NaHoTe2 [R-3m], carriers: electrons
functional: PBEsol, with HSE06's band energies
μe (best axis, full e–ph matrix elements): 70 cm²/(V s)
basal-plane electron mobility (tetragonal, trigonal or hexagonal crystal): 70 cm²/(V s)
μe along c: 58 cm²/(V s)
electron weighted mobility μw (mobility × DOS mass^(3/2)): 86 cm²/(V s)
electron transport relaxation time τe: 17 fs
thermopower magnitude at an electron density of 10¹⁸ cm⁻³ from the same model: 490 μV/K

ScZrTc4 [P63mc], spin-orbit: if heavy
functional: linear response in r2SCAN
electron-phonon coupling constant λ: 1.20

(001) tetragonal Ca4MgS5 surface [No. 87]
functional: r²SCAN
surface energy: 0.48 J/m2

HfTaSi [Ima2]
functional: r²SCAN
B0: 184 GPa

tetragonal NdDyNi3P3O [No. 129]
functional: revTPSS
ΔEf: -1.43 eV/atom

trigonal Ca2In4As3P [No. 156]
functional: HSE06
calculated smallest valence-to-conduction band separation at the same k-point: 0.75 eV

orthorhombic Zn4H2SCl4 [No. 36]
functional: HSE06
volume per atom: 24.4 Å³/atom

fluorite TiO2 [Fm-3m]
functional: r²SCAN
magnetic moment: 0.00 μ_B/atom

monoclinic Bi6TeO12 [No. 12]
functional: HSE06
calculated smallest valence-to-conduction band separation at the same k-point: 3.69 eV

monoclinic ZrMo2O8 [No. 15]
functional: AMSET (on r2SCAN's bands)
electron mobility in the photodiode: 12.2 cm²/(V s)
μp in the photodiode: 5.9 cm²/(V s)

orthorhombic SrLaRu2O6 [No. 31], double counting: following, bands: r2scan, kelvin: 600
functional: r2SCAN+DMFT at 600 K
change in resistivity ρ on lowering the assumed scattering rate from Γ to Γ/10: 33 %
κe(600 K) from paramagnetic DMFT: 4.6 W/m-K

(100) cubic BeCl2 surface [No. 205]
functional: r²SCAN
surface energy: 0.24 J/m2

Ti5C4H [I4/m]
functional: phonons alone in r2SCAN, at 300 K
r2SCAN electron mean free path at 300 K: 5.4 nm

TiV3Mn6Fe8Si6 [P-3m1]
functional: r²SCAN
B0: 221 GPa

rhombohedral TlBiO2 [No. 160]
functional: rev-vdW-DF2
ΔEf: -0.97 eV/atom

Sr2HfZrSe2S4 [P21/c]
functional: r2SCANh
calculated smallest valence-to-conduction band separation at the same k-point: 1.92 eV
calculated electronic band gap Eg with SOC included: 1.82 eV
ρ_calc: 4.94 g/cc
energy relative to competing phases: 37 meV atom⁻¹